C at the Σ11 (332)[1-10] symmetric tilt grain boundary in bcc W, one solute atom per 0.94 nm²
functional: DFT-r2SCAN
remark: this method missed its lab check
min E_seg vs. interstitial solute in bulk W (E_seg < 0: segregation favored): -2.80 eV